* 4H-SiC, N incorporated on the C sublattice adjacent to a vacancy on the Si sublattice, 4H polytype, charge 0, spin 3/2, on the hexagonal site of C and the quasi-cubic site of Si, about Cs symmetry, nucleus: C with 4 Si at 1.87 to 1.90 Å, 2.9 Å from the atom with the most spin, mean of 2 alike: HSE06 (remark: a state with opposed spins is lower; not HSE06's ground state) principal ¹³C hyperfine value (smallest in size) 4.82 MHz, principal ¹³C hyperfine value (middle in size) 4.91 MHz, principal ¹³C hyperfine value (largest in size) 10.4 MHz, core-polarization part of the isotropic ¹³C hyperfine coupling -1.82 MHz